Q: What does PBEsol on r2SCAN geometries give for Ti diffusion by exchange with a vacancy in cubic Al3Sc (scandium trialuminide) in Pm-3m, #221 (at an Al lattice site with a paired Al vacancy, rich limits bounded by the pure elements or by spontaneously forming vacancies, no competing compounds included) (remark: the same calculation in r2SCAN missed its lab check; an upper bound; diffusion in real samples may be far faster)?
A: The diffusion activation energy at the equilibrium vacancy concentration under Al-rich conditions is 2.71 eV and the diffusion activation energy at the equilibrium vacancy concentration under Sc-rich conditions is 2.08 eV.